We ran r2SCAN+rVV10 on an Zn adatom on suspended graphene with a V4 vacancy (a C atom plus its three nearest neighbours) (remark: this method missed its lab check) and found that its binding energy (at its deepest site, against the free atom, positive if bound) is 0.16 eV, its energy relative to bulk Zn (at its deepest site) is 1.52 eV and its energy relative to an adatom on the pristine sheet (at its deepest site) is -0.02 eV.
We ran HSE06 on a complex of H in an interstitial position and substitutional P on the Si site in beta-Si₃N₄ (charge +1, spin 1/2, about C1 symmetry, nucleus: N with 1 P at 1.66 Å and 2 Si at 1.79 Å, 2.47 Å from the atom with the most spin) (remark: this charge is never the stable one) and found that its isotropic ¹⁴N hyperfine coupling a is 4.05 MHz, its axial ¹⁴N hyperfine coupling b (A∥ = a + 2b) is 2.04 MHz, its quadrupole coupling eQVzz/h of ¹⁴N is -3.19 MHz, its field-gradient asymmetry η is 0.63, its net spin on the atom (in its Voronoi cell) is 0.031 electrons and its net s spin on the atom (in its PAW sphere) is 0.002 electrons.
We ran optB88-vdW//r2SCAN+rVV10 on an inhibitor layer of butylamine (bound by BuNH2 → C4H10N* + ½ H2) on Ru (0001), bare (1.57 nm² cell) (remark: r2SCAN+rVV10 missed its lab check on layers' densities and losses) and found that its reaction energy per added molecule (from 0 to 0.6 per nm²) is -1.18 eV, its reaction energy per added molecule (from 0.6 to 1.3 per nm²) is -1.02 eV, its reaction energy per added molecule (from 1.3 to 1.9 per nm²) is -0.86 eV, its reaction energy per added molecule (from 1.9 to 2.5 per nm²) is -0.78 eV and its reaction energy per added molecule (from 2.5 to 3.2 per nm²) is -0.13 eV.
We ran r2SCAN+rVV10 on the reaction Mg(C5H5)2(g) + NH2* → NH(MgC5H5)* + C5H6(g) (exchange with a surface group; the two bonds swap partners) at a surface Al atom on (0001) surface of AlN, hydrogen-terminated away from the reaction site (H on three top atoms in four, a neighbouring Al bears H, 1.00 nm² cell) (remark: the surface rearranged as it relaxed) and found that its zero-point correction to the activation barrier (from an intermediate) is -0.16 eV, its zero-point correction to the transition-state energy (relative to the separated reactants) is -0.16 eV, its zero-point correction to the adsorption energy before reaction is 0.02 eV and its zero-point correction to the reaction energy (from the separated reactants to the separated products) is -0.08 eV.
When the Al/Sc-terminated Al₃Sc(111) surface with adsorbed Al(N(CH₃)₂)2Br is calculated with rev-vdW-DF2, the C-N bond length within the adsorbate is 1.48 Å.
We ran RPBE ΔSCF on r2SCAN+rVV10 geometries on a Cl atom (bonded to 3 W of the surface; one of 3 alike) of reacted Si(nPr)Cl3 (split into C3H7Si (on W) and 3 × Cl (on W)) on bare W(110) (coverage 0.88 per nm²) (remark: its lab check passed, but had no case like this; other products may be lower) and found that its core-level Cl 2p3/2 binding energy (from the Fermi level, calibrated to one measured line) is 199.66 eV.
We ran DD-RSH-CAM on substitutional Ru on the Sc site in ordered Sc₀.₁₂₅Al₀.₈₇₅N (Cm, monoclinic) (an ordered alloy) (remark: less sure for a partly filled d or f shell) and found that its transition level above valence band (0/-1) is 3.92 eV, its transition level below conduction band (0/-1) is 2.10 eV, its transition level above valence band (-1/-2) is 5.05 eV and its transition level below conduction band (-1/-2) is 0.97 eV.
When an O atom (neighbours Ga at 1.86 Å (which has 4 O), Ga at 1.90 Å (4 O), Ga at 1.97 Å (3 O); 2.76 Å from the defect) at an O vacancy (charge +1; the missing O was bonded to 2 Ga and 1 Zn; nearest metals Ga at 1.8 Å, Zn at 2.0 Å, Ga at 2.7 Å, Ga at 3.2 Å and Ga at 3.7 Å) in Ga-Zn-O in the amorphous phase (Ga:Zn at. ratio 5:1) is calculated with LAK on r2SCAN geometries (remark: a learned potential made the glass; this form is never the stable one in HSE06), the net s spin on the atom (in its PAW sphere) is 0.009 electrons and the net p spin on the atom (in its PAW sphere) is 0.069 electrons.
When C₂H₆ on α-cristobalite SiO₂(101) with 2.4 trimethylsiloxy and 2.4 OH groups per nm² (coverage 0.61 per nm², intact) is calculated with r2SCAN+rVV10 (remark: one of several forms of this termination), the deformation energy of the surface is 0.01 eV, the deformation energy of the adsorbate is 0.00 eV, the interaction energy of the deformed adsorbate and surface is -0.32 eV and the nonlocal dispersion term of the adsorption energy is -0.22 eV.
When V_O with added N near the a-SiO₂/a-InGaZnO₄ interface (3.3 Å into the amorphous InGaZnO4 from interface 1) is calculated with HISS (remark: one site in one model; includes a wider rearrangement of the stack; its depth differs with its charge; not checked against measurements), the binding energy (positive if bound) relative to a free N atom (charge +1 before and after) is 3.46 eV.
When the elementary step cyclo[CH₂CH₂CH₂CH₂CH₂]* → cyclo[CH₂CH₂CH₂CH₂CH]* + H* on the Co/Si-terminated CoSi(100) surface is calculated with harmonic transition-state theory on rev-vdW-DF2 (remark: this method missed its lab check on barriers), the log10 of the forward rate constant in s⁻¹ (200 °C) is 5.6, the log10 of the forward rate constant in s⁻¹ (300 °C) is 6.7, the log10 of the forward rate constant in s⁻¹ (400 °C) is 7.5, the log10 of the backward rate constant in s⁻¹ (300 °C, per site at unit coverages) is 8.3 and the log10 of the reaction probability per collision from the gas (300 °C) is -4.0.
We ran B3LYP-D4/C-PCM on the first transition state in the aqueous cleavage of the Si-O bond of Si(OSiH3)(OH)2-OSiH3 (a cluster model of SiO2) by NH2OH (by its O) (3 further explicit waters, etchant at 1 mol/L, associative path; at this point: Si-O forms) and found that its Si-O distance (bond to the leaving group) is 1.648 Å, its magnitude of the imaginary frequency is 116 cm-1, its Si-O distance (forming bond) is 2.375 Å and its angle between the forming bond and the bond to the leaving group is 81 degrees.
We ran transition-state theory on r2SCAN+rVV10 on the reaction C5H9O2* + H2O → tBuCOOH + OH* at a full inhibitor layer of pivalic acid (bound by tBuCOOH → C5H9O2* + ½ H2; 3.4 per nm²) on Cu (111), bare (1.48 nm² cell, gas at 10 Pa) (remark: this method missed its lab check on layers' densities and losses; a higher saddle may lie on the way) and found that its log10 of the net rate per site in s⁻¹, ignoring competing reactions (150 °C) is -2.0, its log10 of the net rate per site in s⁻¹, ignoring competing reactions (250 °C) is 0.4, its log10 of the net rate per site in s⁻¹, ignoring competing reactions (350 °C) is 1.3 and its log10 of the net rate per site in s⁻¹, ignoring competing reactions (450 °C) is 2.0.
We ran transition-state theory on r2SCAN+rVV10 on the reaction O-H* + MoO2Cl2 → O-MoO2Cl* + HCl on hydroxylated (-111) surface of monoclinic HfO₂ with terminal and bridging OH coverages of 2.3 and 2.3 nm⁻², respectively (1.31 nm² cell, gas at 10 Pa) (remark: this method missed its lab check on sticking probabilities; a lower path may exist; with estimated vibrations) and found that its Arrhenius activation energy of the reaction from the adsorbed state (250 °C) is 0.47 eV, its log10 of the prefactor of the reaction from the adsorbed state in s⁻¹ (250 °C) is 14.2, its log10 of the rate constant of the reaction from the adsorbed state in s⁻¹ (250 °C) is 9.6, its log10 of the reverse rate constant in s⁻¹ (250 °C) is 9.1 and its log10 of the reaction probability per collision (250 °C) is 0.0.
When HF₂⁻-induced splitting of SiF₃-OSi(OH)₃ (SiO₂ model cluster) at its Si–O bond under aqueous conditions (3 further explicit waters, etchant at 1 mol/L, associative path) is calculated with B3LYP-D4/C-PCM (remark: this method missed its lab check), the Gibbs energy rise at 25 °C (between the two points that set ωB97M-V's barrier) is 33.8 kJ/mol.
We ran HSE06 on r2SCAN geometries on a Ga atom (bonded to 4 O at 1.80 to 1.89 Å) (the 2nd highest in coupling of 4 such) in amorphous In-Ga-Zn-O (In:Ga:Zn = 1:3:2) (defect-free, quenched sample 4) (remark: such values missed their lab check; a learned potential made the glass) and found that its quadrupole coupling C_Q of ⁷¹Ga is -14.6 MHz.
When a N interstitial in wurtzite GaN (charge -1, Cs symmetry, atom: the defect's N, with 1 N and 3 Ga as neighbours) is calculated with r2SCAN, the single-atom (Einstein) wavenumber (stiffest axis, with all other atoms held) is 814 cm-1, the single-atom (Einstein) wavenumber (middle axis, with all other atoms held) is 782 cm-1 and the single-atom (Einstein) wavenumber (softest axis, with all other atoms held) is 402 cm-1.
We ran transition-state theory on rev-vdW-DF2//r2SCAN+rVV10 on MoO2Cl2 adsorbed on a full inhibitor layer of acetylacetone (enol) (bound by Hacac + OH* → C5H7O2* + H2O; 2.0 per nm²), less one molecule per cell, on amorphous TiO₂ film surface with an areal OH density of 4.1/nm² (1.46 nm² cell, gas at 10 Pa) (remark: not checked against measurements; a better pose may have been missed; one patch of a glass that a learned potential made; with estimated vibrations) and found that its log10 of the equilibrium fractional coverage by the intact molecule, ignoring reactions (400 °C) is -6.4.
We ran ωB97M-V/SMD//B3LYP-D4 on Ge–Ge bond cleavage in the SiGe cluster model Ge(GeH₃)(SiH₃)(OH)-GeH₃ by OH⁻ in aqueous solution (3 further explicit waters, etchant at 1 mol/L, associative path) (remark: this method missed its lab check; ωB97M-V's barriers for Ge and SiGe are far above those from measured etch rates) and found that its Gibbs energy barrier at 25 °C (largest rise from the reactants or any minimum reached first) is 83.2 kJ/mol, its log10 of the Eyring rate per bond in s⁻¹ (25 °C, 1 mol/L of etchant) is -1.8 and its log10 of the second-order Eyring rate constant per bond in L mol⁻¹ s⁻¹ (25 °C, dilute limit) is -1.8.
When wurtzite AlN with La on 33.3% of the cation sites ((0001) film at +2% biaxial strain, one quasi-random Al32La16N48 cell, single domain) is calculated with PBEsol (remark: not checked against measurements), the elastic constant C11 is 174 GPa, the elastic constant C12 is 96 GPa, the elastic constant C13 is 96 GPa, the elastic constant C33 is 212 GPa and the elastic constant C44 is 47 GPa.
We ran TASK on r2SCAN geometries on F-43m SiGe with [Tl_Si] = 1.5×10²¹ cm⁻³ (6.25% of Si sites) (ordered alloy, periodic array of neutral dopants, at the undoped r2SCAN lattice, no spin-orbit coupling) (remark: the same calculation in HSE06 missed its lab check) and found that its calculated change in the band gap (undoped host with as many holes in jellium) is 0.035 eV, its optical effective mass (undoped host with as many holes in jellium) is 0.322 m_e and its unscreened plasma energy (undoped host with as many holes in jellium) is 2.50 eV.
We ran DD-r2SCAN on substitutional Tc on the Ga site in zincblende GaP (net spin 1 μB at charge +1 and 0 μB at charge 0) (remark: such values missed their lab check) and found that its relaxation energy (charge +1, from the geometry of charge 0) is 0.09 eV, its Huang Rhys factor (charge +1, from the geometry of charge 0) is 3.3, its effective phonon energy (charge +1, along the +1/0 configuration coordinate) is 24 meV, its relaxation energy (charge 0, from the geometry of charge +1) is 0.09 eV, its Huang Rhys factor (charge 0, from the geometry of charge +1) is 3.3 and its effective phonon energy (charge 0, along the +1/0 configuration coordinate) is 25 meV.
When Y-Ta co-doped m-HfO₂ (P21/c), 3.12 cat% Y and 3.12 cat% Ta (stress-free, one quasi-random Hf30YTaO64 cell) is calculated with LDA, the mean static permittivity (at fixed strain) is 17.7, the lowest principal static permittivity (at fixed strain) is 14.4, the middle principal static permittivity (at fixed strain) is 18.4 and the highest principal static permittivity (at fixed strain) is 20.4.
When the etch step (*Si)SiH(OH)2 + HCl(g) → *SiH + SiHCl(OH)2(g) (HCl breaking the last Si-Si back bond) on Si(111), with one H on each top Si atom (1.15 nm² cell) is calculated with r2SCAN+rVV10, the zero-point correction to the activation barrier (from the adsorbed state) is -0.04 eV, the zero-point correction to the transition-state energy (relative to the separated reactants) is 0.01 eV, the zero-point correction to the adsorption energy before reaction is 0.05 eV and the zero-point correction to the reaction energy (from the separated reactants to the separated products) is 0.04 eV.
We ran HSE06 on r2SCAN+rVV10 geometries on vacancy-compensated Si-doped rocksalt Al₀.₇₅Sc₀.₂₅N (Si on 6.25% and vacancies on 2.08% of all cation sites) (stress-free, one quasi-random Al32Sc12Si3N48 cell) (remark: this method missed its lab check) and found that its calculated band gap (counting any defect levels) is 2.94 eV.
When P in an interstitial position in WO₃ (P2₁/c, monoclinic) (with the pure elements as reservoirs) is calculated with rev-vdW-DF2 with HSE06 band edges (remark: a lower state may be missing; an unsure finite-size correction; not checked against measurements), the formation energy with Fermi level in mid gap is -5.43 eV and the most stable charge with Fermi level in mid gap is 5 e.
When C (Fd-3m, cubic) (in tension along [110], other stresses relaxed) is calculated with r2SCAN, the true tensile stress (at 1% tensile strain) is 11.5 GPa, the true tensile stress (at 2.5% tensile strain) is 27.5 GPa, the true tensile stress (at 5% tensile strain) is 50.6 GPa, the true tensile stress (at 7.5% tensile strain) is 69.8 GPa, the true tensile stress (at 10% tensile strain) is 85.3 GPa and the true tensile stress (at 12.5% tensile strain) is 97.6 GPa.
We ran HSE06 on r2SCAN+rVV10 geometries on polar orthorhombic (Pca21) ZrO₂ with Gd on 6.25% of the cation sites and Ta on 6.25% of the cation sites (stress-free, one quasi-random Zr28Gd2Ta2O64 cell, lowest unconstrained path found for polarization reversal in 32 formula units) (remark: not checked against measurements; its saddle is one of uniform reversal) and found that its switching barrier is 27.9 meV per formula unit.
We ran HSE06 on interstitial fluorine in amorphous indium gallium zinc oxide (In:Ga:Zn = 2:1:1) (at a site where it rests at charge -1 as a fluoride ion, with F bonded to In at 2.21 Å, In at 2.25 Å, Fermi level at the conduction band minimum, against ½F2) (remark: a learned potential made the glass; not checked against measurements; one site in one model; includes a lasting rearrangement of the glass) and found that its formation energy (charge -1) is -2.97 eV.
When the reaction B-N + HF → B-F + H-N of one molecule with one B-N bond in amorphous Si₂₈B₂₄N₅₄C₈H₁₀ cell representing SiBCN with 8 at.% H (at one 1.46 Å bond picked as typical, with the attacked B bonded to 3 N, and the leaving N to 1 B and 2 Si at angles of 81° and 83° to the bond) is calculated with r2SCAN+rVV10 (remark: this method missed its lab check on reaction energies; the glass is a bond-switching model; other bonds change too; this glass's gap and easiest reactions may be those of defects), the free energy of reaction (each gas at 1 bar, 25 °C) is -0.54 eV, the free energy of reaction (each gas at 1 bar, 400 °C) is 0.06 eV and the free energy of reaction (each gas at 1 bar, 900 °C) is 0.85 eV.
When a Zn atom (bonded to 4 O; 3.28 Å from the defect) at interstitial H (charge -1; as H on metal; nearest metals In at 1.8 Å, In at 2.0 Å, Ga at 2.8 Å, Zn at 3.3 Å and Zn at 3.4 Å) in amorphous In-Ga-Zn-O (In:Ga:Zn = 4:2:3) is calculated with r2SCAN (remark: not checked against measurements; a learned potential made the glass; usually not the lowest form at this charge; includes a lasting rearrangement of the glass; without the cell's charged background, about 0.2 eV higher per unit of positive charge; with the core hole its sign may differ), the initial-state Zn 1s binding-energy shift (relative to its element's mean in the defect-free film) is -0.04 eV and the initial-state Zn 1s binding-energy shift (relative to the same atom without the defect) is -0.56 eV.
When the N dopant at the O site of amorphous In-Zn-O with cation ratio In:Zn = 1:5 (at an O site originally bonded to Zn at 1.94 Å, Zn at 1.94 Å, Zn at 2.03 Å, Zn at 2.14 Å, Fermi level at the conduction band minimum, against ½N2 and ½O2) is calculated with DD-PBE0 (remark: a learned potential made the glass; not checked against measurements, and a related check on crystals missed; a single hole may be bound too weakly; one site in one model), the formation energy (charge 0) is 5.07 eV.